Within r2SCAN+rVV10, a bilayer of α-In2Se3 (fourfold side down) sliding from AbBcA BcCaB to AbBcA CaAbC stacking (stacking listed bottom to top, anions in uppercase) (remark: not checked against measurements) is found to have a magnitude of the electrostatic potential step across a lone α-In2Se3 layer on this lattice of 1.364 V.